DFT results

With r2SCAN, we obtain for tetragonal bismuth orthovanadate (BiVO₄) (space group No. 125) (uniaxially strained by +2.4% along [100]) an energy difference ΔE with respect to the unstrained lattice of 2.384 meV/atom and a uniaxial stress (+ tensile, − compressive) of 2.476 GPa.
With GFN1-xTB (tight binding), we obtain for Ge3Si (space group Cm) (-1.5% biaxial strain in the (001) plane) an energy difference ΔE with respect to the unstrained lattice of 4.255 meV/atom and a ⟨σ∥⟩ (tension positive) of -1.942 GPa.
With PET-OMat-S (machine-learned potential), we obtain for tetragonal Fe₉CoPd₂ (space group No. 123) (under biaxial strain of -0.75% in the (001) plane) an energy difference ΔE with respect to the unstrained lattice of 0.385 meV/atom and a ⟨σ∥⟩ (tension positive) of -0.627 GPa.
With PBEsol, we obtain for monoclinic Pb₃Zr₂TiO₉ (space group No. 6) (under biaxial strain of +1.6% in the (010) plane) an energy difference ΔE with respect to the unstrained lattice of 4.164 meV/atom and a ⟨σ∥⟩ (tension positive) of 2.929 GPa.
With PET-MAD-S 1.6+D3(BJ) (machine-learned potential), we obtain for a 2D form of AlGa₅Se₆ (-0.75% in-plane biaxial strain) an energy difference ΔE with respect to the unstrained lattice of 1.098 meV/atom and an average in-plane stress (tensile positive) of -0.784 N/m.
Calculations on C (space group Ia-3) (+2.4% biaxial strain in the (110) plane, other dimensions held) with Tersoff (force field) yield an energy difference ΔE with respect to the unstrained lattice of 19.35 meV/atom and a ⟨σ∥⟩ (tension positive) of 22.56 GPa.
Calculations on monoclinic TaNbAsP (space group No. 8) (uniaxially strained by +1.5% along [010]) with PET-OMAD-S (machine-learned potential) yield an energy difference ΔE with respect to the unstrained lattice of 2.247 meV/atom and a uniaxial stress (+ tensile, − compressive) of 2.887 GPa.
With LDA, we obtain for a sheet of CdO (-2.4% biaxial strain in its plane) (remark: doubtful) an energy difference ΔE with respect to the unstrained lattice of 16.83 meV/atom and an average in-plane stress (tensile positive) of -2.186 N/m.
Calculations on tetragonal AgO₄I (space group No. 121) (under biaxial strain of +2.4% in the (001) plane) with PBE+D3 yield an energy difference ΔE with respect to the unstrained lattice of 4.818 meV/atom and a ⟨σ∥⟩ (tension positive) of 1.822 GPa.
Calculations on a 2D form of MoSSe (+2.4% in-plane biaxial strain) with PET-OMAD-S (machine-learned potential) yield an energy difference ΔE with respect to the unstrained lattice of 15.70 meV/atom and an average in-plane stress (tensile positive) of 3.369 N/m.
With PET-MAD-S 1.6 (machine-learned potential), we obtain for γ-trigermanium tetranitride (under biaxial strain of -1.5% in the (001) plane) an energy difference ΔE with respect to the unstrained lattice of 5.942 meV/atom and a ⟨σ∥⟩ (tension positive) of -6.545 GPa.
With PET-OMAD-S (machine-learned potential), we obtain for SnGe3S4 (space group Pm) (-0.5% uniaxial strain along [100]) an energy difference ΔE with respect to the unstrained lattice of 0.058 meV/atom and a uniaxial stress (+ tensile, − compressive) of -0.172 GPa.
With PBEsol, we obtain for orthorhombic Pd₃AuCu₄ (space group No. 25) (-3% [001] uniaxial strain, lateral dimensions fixed) an energy difference ΔE with respect to the unstrained lattice of 12.87 meV/atom.
With r2SCAN, we obtain for rutile germanium oxide (space group No. 136) (under biaxial strain of +3% in the (001) plane, other dimensions fixed) an energy difference ΔE with respect to the unstrained lattice of 22.64 meV/atom and a ⟨σ∥⟩ (tension positive) of 12.33 GPa.
Calculations on hexagonal Pt₂Si₃ (space group No. 194) (under biaxial strain of +1.6% in the (0001) plane, other dimensions fixed) with MACE-MPA-0 (machine-learned potential) yield an energy difference ΔE with respect to the unstrained lattice of 8.732 meV/atom and a ⟨σ∥⟩ (tension positive) of 5.237 GPa.
Calculations on tetragonal Ge₂SiN₄ (space group No. 122) (under biaxial strain of +2% in the (001) plane) with PBEsol yield an energy difference ΔE with respect to the unstrained lattice of 7.638 meV/atom and a ⟨σ∥⟩ (tension positive) of 5.822 GPa.
With r2SCAN, we obtain for monoclinic Ga₆P₂As₃Sb (space group No. 8) ([100], [010] shear strain component = +6.75%) an energy difference ΔE with respect to the unstrained lattice of 13.11 meV/atom and a tangential stress of 2.703 GPa.
With MACE-MPA-0+D3(BJ) (machine-learned potential), we obtain for orthorhombic Y₃GaO₆ (space group No. 36) (uniaxially strained by +1% along [001]) an energy difference ΔE with respect to the unstrained lattice of 1.002 meV/atom and a uniaxial stress (+ tensile, − compressive) of 2.387 GPa.
Calculations on monoclinic Nb₄SiCN₂ (space group No. 12) (under biaxial strain of +1.5% in the (001) plane) with SevenNet-0 (machine-learned potential) yield an energy difference ΔE with respect to the unstrained lattice of 5.038 meV/atom and a ⟨σ∥⟩ (tension positive) of 4.055 GPa.
Calculations on rock-salt scandium(III) nitride (+2.4% [110] uniaxial strain, lateral dimensions fixed) with PET-MAD-S 1.6 (machine-learned potential) yield an energy difference ΔE with respect to the unstrained lattice of 7.990 meV/atom and a uniaxial stress (+ tensile, − compressive) of 9.360 GPa.
With PBE, we obtain for alpha-caesium tin iodide (space group No. 221) (uniaxially strained by +0.8% along [001]) an energy difference ΔE with respect to the unstrained lattice of 0.333 meV/atom and a uniaxial stress (+ tensile, − compressive) of 0.262 GPa.
Calculations on tetragonal Sr₂ZrSnO₆ (space group No. 87) (under biaxial strain of +1.5% in the (100) plane) with MACE-MPA-0 (machine-learned potential) yield an energy difference ΔE with respect to the unstrained lattice of 5.423 meV/atom and a ⟨σ∥⟩ (tension positive) of 4.023 GPa.
With PBE, we obtain for Li2CoRhO4 (space group C2/m) (-1% biaxial strain in the (100) plane) an energy difference ΔE with respect to the unstrained lattice of 2.115 meV/atom and a ⟨σ∥⟩ (tension positive) of -3.623 GPa.
Calculations on NiFe (space group P-6m2) (-0.8% uniaxial strain along [1-100]) with EAM (force field) yield an energy difference ΔE with respect to the unstrained lattice of 0.226 meV/atom and a uniaxial stress (+ tensile, − compressive) of -0.846 GPa.